Computed values

| Formula | Space group | Case | Method | Remark | Net moment [μB per atom] |
|---|---|---|---|---|---|
| rhombohedral RbK₂TiCl₆ | R3̄ | - | HSE06 | - | 0.10 |
| TiIrCoSi | F-43m | (110) surface, 8.3 Å film | HSE06 | not the ground state | 0.29 |
| VNbO4 | P-421m | (100) surface, 9.4 Å film | vdW-DF | - | 0.33 |
| U2Co2Al | P4/mbm | (100) surface, 10.5 Å film | PBEsol | - | 0.33 |
| tetragonal K₂RuCl₄Br₂ | I4/mmm | - | vdW-DF-C09 | - | 0.22 |
| cubic Rb₃CrF₆ | Fm3̄m | - | r2SCAN | - | 0.30 |
| cubic TaMn₂Ge(110) slab | Fm3̄m | film 10.4 angstroms in thickness | LDA | - | 0.61 |
| monoclinic Ti₂Pt₃Zn(100) slab | C2/m | film 4.1 angstroms in thickness | r2SCAN | - | 0.04 |